Calculated properties

TiMn2Fe5 in I4/mmm, under biaxial strain of -3% in the (001) plane | r2SCAN (remark: doubtful) | near-Fermi-level density of states (DOS, window half-width ≈ 0.2 eV) 0.702 states/eV per atom | spin polarization near EF -36.68 % | largest atomic spin magnetic moment 3.484 μB | strain energy per atom 19.77 meV/atom | mean in-plane stress σ∥ (positive = tensile) -8.937 GPa
AuInSn4 in I-4m2 | WC | near-Fermi-level density of states (DOS, window half-width ≈ 0.2 eV) 0.554 states/eV per atom
LaMnSb2 in P4/nmm, same cell size and shape as YMnSb2 | PBEsol | near-Fermi-level density of states (DOS, window half-width ≈ 0.2 eV) 0.985 states/eV per atom | largest atomic spin magnetic moment 2.968 μB
CrTa2Se4 in C2/m | BEEF-vdW | near-Fermi-level density of states (DOS, window half-width ≈ 0.2 eV) 0.484 states/eV per atom | spin polarization near EF 38.42 % | largest atomic spin magnetic moment 3.187 μB
Mo3Co2NiSi3 in P3m1, uniaxial [1-100] strain of -1% | WC | near-Fermi-level density of states (DOS, window half-width ≈ 0.2 eV) 0.601 states/eV per atom
In2Al7 in P-31m | PBEsol+D3(BJ) | near-Fermi-level density of states (DOS, window half-width ≈ 0.2 eV) 0.380 states/eV per atom
Pb2SnHg2Te5 in R3m | HSE06 | near-Fermi-level density of states (DOS, window half-width ≈ 0.2 eV) 0.167 states/eV per atom
WNi7 in P-6m2, uniaxial [1-100] strain of +3% | WC | near-Fermi-level density of states (DOS, window half-width ≈ 0.2 eV) 1.028 states/eV per atom
Rb2Li2RhO4 in C2/m, same cell size and shape as K2Li2RhO4 | PBEsol | near-Fermi-level density of states (DOS, window half-width ≈ 0.2 eV) 0.361 states/eV per atom | spin polarization near EF -50.40 % | largest atomic spin magnetic moment 0.570 μB
Co2NiPd3 in P3m1 | LDA | near-Fermi-level density of states (DOS, window half-width ≈ 0.2 eV) 1.192 states/eV per atom | spin polarization near EF -69.12 % | largest atomic spin magnetic moment 1.903 μB
TaNiSi3 in P2/m | PBEsol | near-Fermi-level density of states (DOS, window half-width ≈ 0.2 eV) 0.459 states/eV per atom
MnP-type ZrTe in Pnma, +3% shear strain between [010] and [001] | LDA | near-Fermi-level density of states (DOS, window half-width ≈ 0.2 eV) 0.441 states/eV per atom
TaRhAu in I4mm, -3.6% biaxial strain in the (001) plane | vdW-DF2 | near-Fermi-level density of states (DOS, window half-width ≈ 0.2 eV) 0.672 states/eV per atom | mean Fermi speed 3.616 10⁵ m/s
Ti6Si2BC in C2/m, +2% biaxial strain in (001), no Poisson relaxation | PBEsol | near-Fermi-level density of states (DOS, window half-width ≈ 0.2 eV) 0.688 states/eV per atom | strain energy per atom 11.80 meV/atom | mean in-plane stress σ∥ (positive = tensile) 6.698 GPa
Cu5In2Sn2 in P-3m1, under 0.5 GPa | LDA (remark: doubtful: the average over energy may be far from the value at the Fermi level itself, and can even change the other way) | near-Fermi-level density of states (DOS, window half-width ≈ 0.2 eV) 0.351 states/eV per atom
Hf2Zr2C3O in R-3m, at 15 GPa | rev-vdW-DF2 | near-Fermi-level density of states (DOS, window half-width ≈ 0.2 eV) 0.287 states/eV per atom